Computed values

PBEsol+U run on Mg2CdZnSe2S2 (space group C2) (remark: doubtful: it includes the strain energy of another functional's geometry) finished: ΔH_mix relative to Mg2CdZnSe4 (I-42m) and Mg2CdZnS4 (I-42m) = 3.670 meV/atom